{"formula": "monoclinic W₃MoSe₄Te₄", "sg": "Pm", "xc": "rev-vdW-DF2", "density of states within about 0.4 eV of the Fermi energy [states/eV per atom]": 0.300}